Computed values

Task: estimate the MACE-MPA-0 (machine-learned potential) result for Co1 Ni3 Si4 (space group R3, No. 146) ((0001) in-plane biaxial strain of +2%).
Answer: strain energy 7.974 meV per atom and mean biaxial stress (tension positive) 5.559 GPa

Task: estimate the PET-MAD-S 1.6 (machine-learned potential) result for Si4Ge3Sn (space group Pm) (+1.5% biaxial strain in the (100) plane, other dimensions held).
Answer: strain energy 5.794 meV per atom and mean biaxial stress (tension positive) 2.600 GPa

Q: What does PET-OMAD-S (machine-learned potential) give for a sheet of GeSnS2Se2 (+2.4% uniaxial strain along a shortest lattice vector)?
A: The strain energy is 3.812 meV per atom and the uniaxial stress (tension positive) is 1.322 N/m.

Task: estimate the PET-MAD-S 1.6 (machine-learned potential) result for Ag2 Cu3 Pd1 Sn2 (space group Pm, No. 6) (under uniaxial strain of -2.4% in the [100] direction, other dimensions fixed).
Answer: strain energy 4.087 meV per atom and tension-positive uniaxial stress -3.565 GPa

Task: estimate the GFN1-xTB (tight binding) result for Si5 Sn1 (space group P2$_{1}$/m, No. 11) ((001) in-plane biaxial strain of +2%).
Answer: strain energy 8.520 meV per atom and mean biaxial stress (tension positive) 2.866 GPa

Q: What does DFT (PBEsol) give for Ca2 Pb3 Sn3 (space group P$\bar{4}$m2, No. 115) ((001) in-plane biaxial strain of +0.75%)?
A: The strain energy is 0.441 meV per atom and the mean biaxial stress (tension positive) is 0.415 GPa.

Q: What does PET-OMAD-S (machine-learned potential) give for Li1 O6 Rb1 Ta2 (space group Pmm2, No. 25) (ε_[100] = +2%, uniaxial)?
A: The strain energy is 5.065 meV per atom and the tension-positive uniaxial stress is 6.381 GPa.

Task: estimate the DFT (PBE) result for Cu3AsS4 (space group Pmn21) (+0.5% biaxial strain in the (001) plane).
Answer: strain energy 0.234 meV per atom and mean biaxial stress (tension positive) 0.610 GPa

Q: What does DFT (PBE) give for ZrGe2SiO8 (space group C2) (+3% biaxial strain in the (001) plane)?
A: The strain energy is 2.506 meV per atom and the mean biaxial stress (tension positive) is 0.764 GPa.

Q: What does LAK give for As3 In5 N2 (space group C2, No. 5) (-1.5% biaxial (001) strain at constant perpendicular cell length)?
A: The strain energy is 6.772 meV per atom and the mean biaxial stress (tension positive) is -2.792 GPa.

Task: estimate the PET-OMAD-S (machine-learned potential) result for Ag6ZnSn (space group Pmm2) (-1.2% biaxial strain in the (100) plane).
Answer: strain energy 2.578 meV per atom and mean biaxial stress (tension positive) -2.099 GPa

Task: estimate the DFT (PBEsol) result for In3Ga2AlN6 (space group P3m1) (+3% uniaxial strain along [11-20]).
Answer: strain energy 6.751 meV per atom and tension-positive uniaxial stress 5.489 GPa